amorphous InGaZnO4 (cooled at 3 K/ps), In atom (bonded to 6 O at 2.10 to 2.23 Å), defect-free, quenched sample 5 by r²SCAN (remark: such values missed their lab check, which had only other elements; a learned potential made the glass) => C_Q (e²qQ/h) of ¹¹⁵In -142 MHz, asymmetry η_Q of the quadrupole coupling tensor 0.55